Simulation summary

| compound | space group | functional | largest lasting moment of a d shell in the paramagnet [μB] | largest instantaneous moment of a d shell [μB] | mass enhancement of the quasiparticles |
|---|---|---|---|---|---|
| ScCo3B2 | P6/mmm | PBEsol+DMFT | 0.112 | 1.409 | 1.302 |
| InRuAs | No. 189 | PBEsol+DMFT | 0.130 | 1.495 | 1.160 |